ordered Co2Si0.5Ge0.5 in P4/mmm, no. 123 was studied in WC, where its DOS within ~0.4 eV of EF equals 1.530 states/eV per atom.
Within SCAN, SbAuNiSn in P3m1, no. 156 is found to have a DOS within ~0.2 eV of EF of 0.394 states/eV per atom and an average vF of 7.607 10⁵ m/s.
boron monophosphide (BP) in P-6m2, no. 187 (uniaxial strain ε = -2% along [1-100]) was studied in GW (G0W0@HSE06), where its computed Eg equals 1.23 eV. Experiment gives unstrained BP (F-43m) a band gap of 2.0 eV (298 K).
TiNbMoSi5 in P4/mmm, no. 123 was studied in HSE06 hybrid DFT, where its formation energy per atom equals 0.04 eV per atom.